Simulation summary

HSE06 gives a near-interface In vacancy at HfO₂ on In-terminated InAs(001) (cation-terminated InAs(001)/HfO₂, lower face, interface 2, 0.2 Å inside the InAs, 2 As + 3 O site coordination) (remark: one site in one model; includes a wider rearrangement of the stack; the carrier is trapped on other atoms nearby; the defect moves or rebonds away from this site; not converged with the cell's size; this method missed its lab check) an effective correlation energy U (charge 0) of -1.57 eV and an effective correlation energy U (charge -1) of 0.87 eV. r2SCAN+rVV10 predicts that the band of the symmetric C-H stretch of CH3 bonded to O (one mode per cell) at the reacting site after the step O-HfCl3* + MeOH → O-HfCl2(OMe)* + HCl (earlier: HfCl4 binds at O-H and loses Cl as HCl) on SiO₂(101) (α-cristobalite, 4.9 single silanols/nm²) (computational cell 1.6 nm² in area) (remark: not checked against measurements; the product may have lower forms) has an infrared intensity (per cell, field normal to the surface) of 0.6 km/mol.